Computed values

rhombohedral Rb₃Au₃Bi₂ [R3̄m, no. 166] was studied in r²SCAN+rVV10, where its computed E_gap equals 1.13 eV.